Computed values

Formula & Symmetry & System & experiment & Functional & Remark & Result \\
\hline
cubic cadmium(II) selenide & F-43m, no. 216 & ε_biax = +2% in the (110) plane & unstrained CdSe (wurtzite, P63mc): thermal conductivity = 0.09 W/(cm K) (300 K) & r2SCAN & - & lowest zone-center optical phonon frequency (negative if imaginary) 155.8 1/cm; isotropic average of the lattice thermal conductivity tensor at 300 K 8.755 W/m·K; directionally averaged lattice thermal conductivity at 300 K without isotope scattering 9.004 W/m·K \\
monoclinic Cu2Ag3 & C2/m, no. 12 & - & - & PBEsol & without LO-TO splitting & highest-frequency Γ mode without LO–TO splitting 193 1/cm \\
rhombohedral Pb3SnSTe3 & R3m, no. 160 & +2% [0001] uniaxial strain & - & AM05 & - & mean atomic volume 31.2 A^3/atom \\
TiO2 & Pna21 & - & TiO2 (anatase, I41/amd): smallest direct gap = 3.5 eV & HISS & - & calculated smallest valence-to-conduction band gap at the same k-point 5.875 eV \\